Simulation summary

| compound | case | method | remark | minimum segregation energy over all sites, relative to a substitutional site in bulk Mo (negative if bound) [eV] |
|---|---|---|---|---|
| P at the Mo Σ3 (112) symmetric tilt GB with [1$\bar{1}$0] tilt axis (bcc) | one impurity atom per 0.73 nm² | RPBE | the same calculation in r2SCAN missed its lab check | -0.43 |